Calculations on Sb_5 on clean InP(110) (best structure from the search, no reaction with the substrate) with GGA-PBEsol (remark: the same calculation in r2SCAN+rVV10 missed its lab check) yield an energy gain per atom on clustering of isolated adatoms (positive if clustering is favorable) of 0.77 eV, an E<sub>detach</sub> (one atom to an isolated adatom) of 0.56 eV, an E<sub>bind</sub> per atom, free-atom reference (positive = stable) of 3.02 eV and an E_3 + E_2 − E<sub>N</sub> (adsorbed clusters, N the total number of atoms) of 1.35 eV. With ωB97M-V/SMD//B3LYP-D4, we obtain for the aqueous cleavage of the Si-O bond of Si(NH2)(OH)2-OSiH3 (a cluster model of silicon oxynitride) by HF with HCl (3 further explicit waters, etchant at 1 mol/L, its parts already together, associative path) (remark: this method missed its lab check; probably overstates the barrier, as another protonated group would leave first) a gas-phase electronic contribution to the activation free energy at 25 °C of 51.9 kJ/mol, a solvation part of ΔG<sub>act</sub> (continuum model, T = 25 °C) of -4.2 kJ/mol, a ZPE correction to the activation free energy at 25 °C of -8.6 kJ/mol, a thermal enthalpy correction to ΔG‡ (excluding ZPE) at 25 °C of 3.2 kJ/mol and an entropic contribution (−TΔS‡) to the Gibbs free energy of activation at 25 °C of -6.4 kJ/mol. Calculations on Al(C<sub>2</sub>H<sub>5</sub>)I<sub>2</sub>(ads) → Al(C<sub>2</sub>H<sub>5</sub>)I(ads) + I(ads) on Al/Cu-terminated η2-CuAl(001) in the b < c < a axis setting with harmonic transition-state theory on rev-vdW-DF2 (remark: this method missed its lab check on barriers) yield a 200 °C forward rate constant, log10(k/s⁻¹) of 9.6, a 300 °C forward rate constant, log10(k/s⁻¹) of 10.1, a 400 °C forward rate constant, log10(k/s⁻¹) of 10.4, a log10 of the reverse rate coefficient in s⁻¹ per surface site at 300 °C, for unit coverages of the reacting species of 10.4 and a log₁₀ of the surface reaction probability per collision from the gas phase at 300 °C of 0.0. Calculations on magnesium- and hafnium-codoped wurtzite GaN, with 8.33% and 8.33% of cation sites occupied, respectively ((0001) film, ε<sub>xx</sub> = ε<sub>yy</sub> = 0%, single SQS cell (Ga<sub>40</sub>Mg<sub>4</sub>Hf<sub>4</sub>N<sub>48</sub>), lowest unconstrained switching pathway found, 48 f.u. switched) with r²SCAN (remark: not checked against measurements) yield a ferroelectric switching energy barrier of 97.8 meV per formula unit. Calculations on an O atom (in CH3O3S, which has no bond to the surface; bonded to S; accepting an H bond from N; one of 3 alike) of reacted MeSO3H (split into CH3O3S (with no bond to the surface) and H (on N)) on TiN(111), with a full layer of NH in the places of the next N (coverage 1.08 per nm²) with PBEsol ΔSCF on r²SCAN+rVV10 geometries (remark: its lab check passed, but had no case like this; an idealized termination; other products may be lower; the hole is probably overscreened in this small cell) yield an O 1s binding energy (referenced to the Fermi level, calibrated to one measured line) of 531.50 eV. With RPBE + transition-state theory with a kT/h prefactor, we obtain for an O dangling bond (backed by one Si) near the interface of SiO2 on Si0.5Ge0.5(001) strained to Si (5.3 Å into the amorphous SiO2 from interface 1, total charge 0, reaction: O-H → bare O + H on a nearby anion) (remark: one path at one site in one model; not checked against measurements) a log10 of the ZPE-corrected forward rate constant in s⁻¹ at 125 °C of -20.0, a log10 of the ZPE-corrected forward rate constant in s⁻¹ at 400 °C of -6.3, a log10 of the backward rate constant in s⁻¹, including ZPE correction, at 125 °C of 9.1 and a log10 of the backward rate constant in s⁻¹, including ZPE correction, at 400 °C of 10.9. With RPBE//r²SCAN+rVV10, we obtain for the reaction N2H4(g) + H* → N2H3* + H2(g) (exchange with a surface group; the molecule's H atom bonds to the surface group's H atom, and the rest of the molecule stays on the surface) at a surface Ga atom on otherwise clean GaN(10-10) (1.32 nm² cell) (remark: not checked against measurements) a ΔE<sub>rxn</sub> from the separated reactants to the separated products of 0.03 eV, a reaction energy at the most stable site found, from separated reactants to separated products of -0.59 eV, a ΔE<sub>rxn</sub> from the separated reactants to the adsorbed products, prior to desorption of 0.06 eV and an energy of desorption of the gaseous product of -0.03 eV. Calculations on an O vacancy decorated with SH near the interface of amorphous Al<sub>2</sub>O<sub>3</sub> on amorphous InGaZnO<sub>4</sub> (distance from interface 1 into the amorphous Al<sub>2</sub>O<sub>3</sub>: 0.6 Å) with HISS (remark: one site in one model; a lower structure may be missing; the passivant doesn't stay bonded at the defect; the defect moves or rebonds away from this site; includes a wider rearrangement of the stack; its depth differs with its charge; not checked against measurements) yield a binding energy relative to an isolated SH radical (positive if bound) with the Fermi level at the valence band maximum of amorphous InGaZnO<sub>4</sub> of 5.54 eV. Calculations on the reaction CoCl2* → CoCl* + Cl* on Al/Co-terminated CoAl(110) precovered with 17.6 Co per nm² (0.91 nm² cell) with RPBE//rev-vdW-DF2 (remark: may include the slab's own magnetism; an adsorbed state may be short-lived; the barrier may be too high, as the path starts above the reactants' lowest state) yield a reverse activation barrier from the separately adsorbed products of 0.59 eV. Calculations on the reaction Ru(C2H5)Cp(CO)2* + O* → Ru(C2H5)(CO)2* + cyclo[CH(O)CHCHCHCH]* on Ru(0001) precovered with 5.0 O per nm² (supercell area of 1.59 nm²) with harmonic transition-state theory on optB88-vdW//rev-vdW-DF2 (remark: the same calculation in rev-vdW-DF2 missed its lab check on clean surfaces' barriers; the barrier may be too high, as the path starts above the reactants' lowest state; only an estimate, as no saddle converged; may be too fast, as any rise to the separated fragments isn't counted) yield a log10 of the forward rate coefficient in s⁻¹ per surface site at 200 °C, for unit coverages of the reactants of -5.7, a log10 of the forward rate coefficient in s⁻¹ per surface site at 300 °C, for unit coverages of the reactants of -2.2 and a log10 of the forward rate coefficient in s⁻¹ per surface site at 400 °C, for unit coverages of the reactants of 0.2. Calculations on an iodine interstitial (I<sub>i</sub>) in RuAl in Pm-3m (another low site, I takes a site of Al and pushes that atom out, I next to 7 Ru and 5 Al, host Al/Ru displaced off the lattice sites, 0.13 Å from the nearest ideal Al site) with PBEsol on rescaled r²SCAN geometries (remark: not checked against measurements; the lowest interstitial has a host atom off its site, which may take a high barrier to reach; the small cell strains the interstitial, raising its energy) yield an E − E<sub>ref</sub> (no ZPE, ref. = most stable site in r2SCAN, with I adjacent to 8 Ru + 5 Al and host Al moved off-lattice) of 0.36 eV. Calculations on isolated Pd_ad on pseudomorphic Pd_2ML/W(110) with transition-state theory on RPBE with r²SCAN+rVV10's prefactor (remark: not checked against measurements; the added element's arrangement is assumed; the prefactor is assumed, and may be tenfold off) yield a rate per path of the adatom exchange mechanism with a surface-layer atom at 25 °C of 2.7e-05 s⁻¹, a rate per path of the adatom exchange mechanism with a surface-layer atom at 100 °C of 0.071 s⁻¹, a rate per path of the adatom exchange mechanism with a surface-layer atom at 250 °C of 560 s⁻¹ and a rate per path of the adatom exchange mechanism with a surface-layer atom at 400 °C of 81000 s⁻¹. With DFT-LDA, we obtain for lithium- and titanium-codoped wurtzite GaN, with 4.17% and 8.33% of cation sites occupied, respectively (zero stress, one Ga<sub>42</sub>Ti<sub>4</sub>Li<sub>2</sub>N<sub>48</sub> SQS supercell, coherent switching path through the planar layered-hexagonal structure) (remark: not checked against measurements) a ferroelectric switching energy barrier of 364.5 meV per formula unit, an energy of the polarization-reversed state with respect to the starting state, for a fixed dopant arrangement of -5.3 meV per formula unit and a c-axis spontaneous polarization, half the polarization change on switching of 134.4 μC/cm2. Calculations on an O vacancy in the near-interface region of SiO<sub>2</sub> on polar-face GaN (3.0 Å into the amorphous SiO2 from interface 1, the Ga face, (0001), of GaN against SiO2, total charge 0, reaction: among the atoms of Si-Si + HF, a step that breaks Ga-F, Si-Si and O-H and forms Ga-H, Si-F and Si-F) with HSE06 + transition-state theory with a kT/h prefactor (remark: one path at one site in one model; a more direct path may be much lower; more than one step, with one saddle converged; not checked against measurements) yield a log10 of the ZPE-corrected forward rate constant in s⁻¹ at 125 °C of -3.5, a log10 of the ZPE-corrected forward rate constant in s⁻¹ at 400 °C of 3.5, a log10 of the backward rate constant in s⁻¹, including ZPE correction, at 125 °C of -18.5 and a log10 of the backward rate constant in s⁻¹, including ZPE correction, at 400 °C of -5.4. Calculations on tetragonal (P42/nmc) Hf0.75Zr0.25O2 with Ga on 12.5% of the cation sites and compensating vacancies on 3.12% of the O sites (stress-free, one quasi-random Hf21Zr7Ga4O62 cell) with DFT-LDA (remark: the same calculation in r2SCAN+rVV10 missed its lab check; the tetragonal cell is distorted, and is tetragonal only on average) yield a ⟨ε^S⟩, static relative permittivity of 26.4, a lowest principal static κ at fixed strain of 23.4, an intermediate principal static dielectric constant (strain-clamped) of 26.4 and a largest principal low-frequency dielectric constant, clamped (fixed strain) of 29.2. Calculations on SiH_ads → H_ads + Si_ads on the (111) surface of platinum with optB88-vdW//rev-vdW-DF2 (remark: the same calculation in rev-vdW-DF2 missed its lab check) yield a barrier height from the adsorbed reactant to the transition state of 0.80 eV. With r²SCAN, we obtain for interstitial zirconium (Zr<sub>i</sub>) diffusion in HfSiO<sub>4</sub> in I4<sub>1</sub>/amd (path: the lowest for long-range travel along one line, charge +4) (remark: a rival form or path lies close; not checked against measurements) a minimum eigenvalue of ΔP<sub>ij</sub> = P<sub>ij</sub>(saddle) − ⟨P<sub>ij</sub>(ground state)⟩, averaged over orientations, P being the elastic dipole tensor (positive for expansion) of -21.3 eV, a middle principal value of the elastic dipole difference between the transition state and the orientational average of the ground state, positive for expansion of 7.0 eV and a highest principal value of the activation elastic dipole tensor (saddle point minus orientation-averaged ground state, positive for expansion) of 12.1 eV. With rev-vdW-DF2, we obtain for CHCHCHCHC adsorbed on the Si-terminated Mo<sub>5</sub>Si<sub>3</sub>(110) surface a closest C(ads)–Si(surf) contact of 1.88 Å, a closest C(ads)–Mo(surf) contact of 2.11 Å, a longest intra-adsorbate C-C bond length of 1.54 Å and a maximum C-H bond length within the adsorbate of 1.10 Å. With r²SCAN-D4//ωB97X-D3(BJ), we obtain for vapor-phase SiF<sub>2</sub> insertion into a bond of SiH(CH<sub>3</sub>)<sub>3</sub> producing CH<sub>3</sub>SiH(CH<sub>3</sub>)SiF<sub>2</sub>CH<sub>3</sub> an enthalpy change from reactants to products at 298 K of -154.2 kJ/mol. Calculations on Pb on Al's site in alpha-Al2O3 in R-3c (charge 0, spin 1/2, about C3 symmetry, nucleus: O with 3 Al at 1.81 to 1.94 Å and 1 Pb at 2.10 Å, 2.1 Å from the atom with the most spin, mean of 3 alike) with HSE yield a net p-electron spin within the atom's projector augmented-wave sphere of 0.134 electrons. With a mean-field microkinetic model on optB88-vdW//rev-vdW-DF2 (worse than guessing on published processes), we obtain for thermal ALD of IrAl on Al/Ir-terminated IrAl(110) from Ir(C2H4)2Cp, then Al(C2H5)3 (doses: 10 Pa for 2 s then 100 Pa for 10 s, with 5 s purges) (remark: this model missed its lab check; the model has no sink for the precursor's carbon, so any that stays limits growth; no growth of IrAl, with solid C favoured; that may be false, as this functional puts deposition too far uphill) a net Al atom uptake per ALD cycle at 200 °C of 0.013 atoms/nm² and a net Ir atom uptake per ALD cycle at 200 °C of 0.00 atoms/nm². Calculations on the reaction CH3OH* → CH3O* + H* on Rh(100) with harmonic transition-state theory on rev-vdW-DF2 (remark: this method missed its lab check on barriers) yield a 200 °C forward rate constant, log10(k/s⁻¹) of 9.4, a 300 °C forward rate constant, log10(k/s⁻¹) of 9.9, a 400 °C forward rate constant, log10(k/s⁻¹) of 10.3, a log10 of the reverse rate coefficient in s⁻¹ per surface site at 300 °C, for unit coverages of the reacting species of 6.3 and a log₁₀ of the surface reaction probability per collision from the gas phase at 300 °C of -0.6. With rev-vdW-DF2, we obtain for the band of the O-H stretch of weakly hydrogen-bonded OH bonded to Si (the lower in wavenumber of 2 such; one mode per cell) at the reacting site before the step Ge-O-H* + HfCl4 → Ge-O-HfCl3* + HCl (earlier: GeCl4 binds at O-H and loses Cl as HCl, then H2O replaces the grafted group's Cl with OH, releasing HCl (three times)) on (101) surface of α-cristobalite SiO<sub>2</sub> with 4.9 Q³ silanols/nm² (1.6 nm² surface cell) (remark: such values missed their lab check in r2SCAN+rVV10) a harmonic frequency of 3541 cm-1. With r²SCAN, we obtain for a Zn atom (with a share of the trapped electrons; neighbours O at 2.02, 2.03 and 2.05 Å; nearest metal Zn at 2.43 Å; 2.4 Å from the defect) at an O vacancy (charge 0; the missing O was bonded to 1 Ga and 3 Zn; nearest metals Zn at 1.5 Å, Ga at 2.2 Å, Zn at 2.4 Å, Zn at 2.6 Å and Ga at 3.1 Å) in amorphous InGaZnO_x (In/Ga/Zn molar ratio 1/3/6) (remark: not checked against measurements; a learned potential made the glass; it may ionize in a larger cell; with the core hole its sign may differ) an initial-state contribution to the Zn 1s binding energy shift from the average over Zn atoms in the defect-free film of 0.67 eV and a Zn 1s binding energy shift in the initial-state approximation, relative to the same atom without the defect of -0.03 eV.